First-principles data

Formula, Space group, Method, Calculated electronic band gap [eV], lab value
Gd2Ir3Si5, Ibam, r²SCAN, 0.00, -
AgIrF6, P42/mcm, r²SCAN, 0.31, -
La2FeRhO6, P21/c, PBE, 0.58, -
KGdTe2, R-3m, PBE, 0.92, -
LiBF4 (lithium fluoroborate), I41/a, HSE06, 10.97, -
Na2FeSiS4, I222, HSE06, 2.99, -
SnO2, Pnma, DD-r2SCANH with spin-orbit coupling, 4.49, "SnO2 (phase not stated): band gap 3.5 eV (approximate value, undoped n-type)"
Mn2(SO4)3 (manganese(III) sulphate), P-1, r²SCAN, 0.92, -
Cs5Nb2S4Br9, Immm, PBE, 1.81, -
KMgNiF7, C2/m, r²SCAN, 0.42, -
Be4MnN4F, I-4, r2SCAN+rVV10, 1.33, -
KLi2TaO4, Ama2, r²SCAN, 4.95, -
Lu3TaO7, Pnma, r2SCANh, 4.90, -
CH2NCl5, P21/m, r2SCAN+D4, 3.32, -
BaZnO2 (barium zinc oxide), P3121, HSE06, 3.94, -
AcI3 (actinium triiodide), P63/m, HSE06, 3.73, -